According to MACE-MPA-0 (machine-learned potential), GeTi5C5Sn [#8] has a formation energy of -0.25 eV/atom. According to MACE-MPA-0 (machine-learned potential), AlGa2Y2N5 [#107] has a formation energy of -0.79 eV/atom. At the MACE-MPA-0+D3(BJ) (machine-learned potential) level, PtHfS2Se2 [#10] shows a formation energy of -0.89 eV/atom. According to PBEsol, TaCrMo2P4 [Pmm2] has a formation energy of -0.74 eV/atom. According to MACE-MPA-0 (machine-learned potential), NaCsH2O2 [#6] (remark: doubtful: it relaxed to a cell whose proportions differ from the given one's by over 8%) has a formation energy of -1.39 eV/atom. According to PBE, ordered AlP0.8As0.2 [#119] has a formation energy of -0.60 eV/atom. At the MACE-MPA-0 (machine-learned potential) level, Ga3InSc2N6 [#6] shows a formation energy of -0.59 eV/atom. According to PBE, ordered Hf0.75Zr0.25S2 [#115] has a formation energy of -1.31 eV/atom. According to r2SCAN, Sn3PbSeS3 [Immm] has a formation energy of -0.47 eV/atom. According to LDA, AlInO3 [#140] has a formation energy of -2.43 eV/atom. According to r2SCAN, Pd3Pt3GeSi2 [#189] has a formation energy of -0.64 eV/atom. At the PBEsol level, Hf2BiKO6 [#123] shows a formation energy of -2.73 eV/atom. According to PBE, Ti2BiKO6 [#38] has a formation energy of -2.42 eV/atom. According to MACE-MPA-0+D3(BJ) (machine-learned potential), LiAgIn2Se4 [I-4] has a formation energy of -0.64 eV/atom. At the r2SCAN level, Zr2SrBaO6 [#63] shows a formation energy of -3.64 eV/atom. According to rev-vdW-DF2, PtMnSb [#131] has a formation energy of -0.09 eV/atom. According to PBE, CaMgPt3O8 [R3m] has a formation energy of -1.28 eV/atom. At the rev-vdW-DF2 level, WPtSe4 [P-3m1] shows a formation energy of -0.26 eV/atom. At the r2SCAN+rVV10 level, GeBiSb3S7 [#156] shows a formation energy of -0.33 eV/atom. According to PBEsol, Ag5FBr4 [I4/mmm] has a formation energy of -0.44 eV/atom. At the PBE level, InH2Cl [#191] shows a formation energy of 0.12 eV/atom. According to PBEsol, Ti2LaKO6 [#25] has a formation energy of -3.19 eV/atom. At the PBE+D3(BJ) level, Hf4ZrSe10 [P-3m1] shows a formation energy of -1.34 eV/atom. According to r2SCAN, VBiO4 [#65] (remark: doubtful: it includes the strain energy of another functional's geometry) has a formation energy of -1.80 eV/atom.